When BeAg2SnSe4 (beryllium silver tin selenide) [I-42m, tetragonal] is calculated with r2SCAN meta-GGA, the a-axis length is 5.555 Å, the c lattice constant is 12.69 Å, the crystal density is 5.594 g cm⁻³, the ⟨d_NN⟩ is 2.401 Å, the minimum first-shell coordination distance d_min of Sn is 2.576 Å and the distance from Sn to its farthest first-shell neighbor is 2.576 Å.